DFT results

| formula | space group | system | theory | remark | result | expt. |
|---|---|---|---|---|---|---|
| ScNiSi₃ | Cmmm | - | r2SCAN+rVV10 | - | density 4.16 g/cm³; energy above competing phases -26 meV/atom; cohesive energy 5.37 eV/atom; states at Fermi level 0.24 per eV per atom | ScNiSi3 (Amm2): density = 4.09 g/cm³ (measured density) |
| CsLi2TlBr4 | P-4m2 | - | the Bethe-Salpeter equation (on r2SCAN's bands) | - | binding energy of the lowest singlet exciton by the Bethe-Salpeter equation 0.731 eV; height of the first bright exciton above the lowest singlet 0.000 meV; total oscillator strength of the first bright exciton 3.90 per nm³; height of the lowest singlet exciton above the lowest triplet 199.7 meV | - |
| BaAcIn6 | Fm-3m | wavelength: 633, thickness: 10 | GGA-PBE | - | chroma C* 4; share of sunlight that a flat surface absorbs 24 %; transmittance of daylight through a film 10 nm thick 31 %; width of the hyperbolic range of photon energy 0.00 eV; contrast of the reflectance between polarisations at 633 nm 0 points | - |
| Mo₂B₂TeSe₅ | P3m1 | - | r2SCAN+D4 | - | hole mass in the lightest direction 0.41 mₑ; hole mass in the heaviest direction 25.85 mₑ; holes' distance to the next band at their edge 0.00 eV; mean hole mass within the layers 0.41 mₑ | - |
| Na₂HgSe₂ | Ibam | - | r²SCAN | - | electronic permittivity 5.75 | - |
| SrBi₂O₄ | R3̄m | - | r2SCAN+rVV10 | without LO-TO splitting | highest zone-center phonon 696 cm-1 | - |
| GaSbCl₆ | P2₁/c | - | r2SCAN+rVV10 | - | magnetic moment 0.00 μB/atom | - |
| cubic MgZrF₆ | - | - | r²SCAN | - | magnetic moment 0.00 μB/atom | - |
| SrPdCl₆ | R3̄m | - | r2SCAN+rVV10, averaged at 300 K | - | mean hole mass 1.72 mₑ | - |
| K₄BeSb₂ | R3̄m | - | r2SCAN+rVV10 | - | magnetic moment 0.00 μB/atom | - |
| PtGeTe | Pca2₁ | - | r2SCAN+D4 | - | density-of-states mass of the electrons 0.78 mₑ; electrons' least distance to the next band, among the states near their edge 0.18 eV; electron mass in the lightest direction 0.38 mₑ; electron mass in the heaviest direction 0.78 mₑ; electrons' distance to the next band at their edge 0.44 eV; density-of-states mass of the holes 0.70 mₑ | - |
| LiSr₂CuH₆ | Pm3̄m | - | HSE | - | theoretical least direct gap 1.32 eV | - |